Simulation summary

compound & symmetry & system & method & remark & result \\
\hline
AlH(CH3) on Al/Ni-terminated NiAl(110) with preadsorbed Cp (3.7 nm⁻²) & - & slab cell with a surface area of 1.64 nm² & rev-vdW-DF2 & this method missed its lab check on clean surfaces & formation energy (against Al(s) and CH4(g)) 0.06 eV \\
wurtzite AlN & P63mc & Be on Al's site next to Hf on Al's site, charge -1, spin 1/2, about C1 symmetry & DD-PBE0 on HSE06 geometries & - & net spin on all the Al atoms 0.31 electrons; net spin on all the Be atoms 0.00 electrons; net spin on all the Hf atoms 0.39 electrons; net spin on all the N atoms 0.29 electrons \\